{"formula": "clean hexagonal La2O3(0001)", "case": "S atom (in C2H5S; bonded to C, and to 3 La of the surface) of reacted EtSH (split into C2H5S (on La) and H (on O)), coverage 0.83 per nm²", "xc": "HSE06 ΔSCF on r²SCAN+rVV10 geometries", "remark": "not checked against measurements; other products may be lower; a little less sure, as it converged slowly", "core-level S 2p3/2 binding-energy shift (relative to S bonded to H and C in gaseous EtSH) [eV]": -3.39}